Crystal; System; Method; Remark; Result
AlAs (F-43m) with Sn on 1.56% of the Al sites (3.4×10²⁰ cm⁻³); periodic array of neutral dopants, at the undoped r2SCAN lattice, no spin-orbit coupling; TASK on r²SCAN geometries; "not checked against measurements; dopant states pin the Fermi level, so the carrier count is an estimate"; EF relative to the CB edge 0.086 eV
germanium-doped α-Ga₂O₃ (R-3c), 6.25% Ga-site substitution, 2.6×10²¹ cm⁻³; periodically doped with neutral impurities, r2SCAN cell parameters from before doping, excluding SOC; HSE06 on r²SCAN geometries; not checked against measurements; EF relative to the CB edge 1.854 eV
Al-substituted ZnTe (F-43m, Zn-site dopant fraction 6.25%, dopant concentration 1.1×10²¹ cm⁻³); non-SOC calculation, ordered array of charge-neutral dopants, undoped r2SCAN+rVV10 cell parameters; LAK on r²SCAN geometries; "not checked against measurements; the sampled k-points may miss some valleys"; EF − E_CBM of the pure host at equal electron concentration with a homogeneous compensating background charge 0.570 eV
γ-InSe:Si (R3m) with 6.25% of In replaced by Si (1.1 × 10^21 cm^-3); bulk, neutral dopants in a periodic supercell, site with 3 Se and 1 In neighbors above the layer midplane (along z), pristine r2SCAN+rVV10 lattice constants, 3m site symmetry, SOC neglected; r²SCAN on r²SCAN+rVV10 geometries; "not checked against measurements; another form is close in energy, and other methods may prefer it; the sampled k-points may miss some valleys"; EF − E_CBM of the pure host at equal electron concentration with a homogeneous compensating background charge 0.853 eV
F-43m AlP containing 7.6×10²⁰ cm⁻³ of Si_Al defects (3.12% of Al sites); periodically doped with neutral impurities, r2SCAN cell parameters from before doping, excluding SOC; TASK on r²SCAN geometries; not checked against measurements; "electron Fermi energy (EF − Ec) from the unperturbed host band structure at the same carrier concentration 0.370 eV; DOS at the Fermi level in the rigid-band approximation (undoped host, same electron density) 3.5e+21 per eV per cm³"
In-doped wurtzite CdS (P6₃mc) with 6.25% of the Cd sites replaced by In (1.2×10²¹ cm⁻³); non-SOC calculation, ordered array of charge-neutral dopants, undoped r2SCAN+rVV10 cell parameters; r2SCAN; not checked against measurements; "electron Fermi energy (EF − Ec) from the unperturbed host band structure at the same carrier concentration 1.348 eV; DOS at the Fermi level in the rigid-band approximation (undoped host, same electron density) 2.3e+21 per eV per cm³"
cubic ZnS (F-43m) containing 4.0×10²⁰ cm⁻³ substitutional Cl on S sites (1.56% site fraction); periodically doped with neutral impurities, r2SCAN cell parameters from before doping, excluding SOC; TASK on r²SCAN geometries; not checked against measurements; EF relative to the CB edge 0.621 eV
F-43m InSb containing 4.5×10²⁰ cm⁻³ of S_Sb defects (3.12% of Sb sites); non-SOC calculation, ordered array of charge-neutral dopants, undoped r2SCAN+rVV10 cell parameters; r2SCAN; "not checked against measurements; the Fermi level is uncertain; the doped cell's gap is inverted; the sampled k-points may miss some valleys"; EF relative to the CB edge 1.069 eV